vdW-DF-cx predicts that GaAl2InO6 (R3) has a ΔH<sub>mix</sub> relative to GaAl<sub>3</sub>O<sub>6</sub> (R3) and GaIn<sub>3</sub>O<sub>6</sub> (R3) of 45.20 meV atom⁻¹.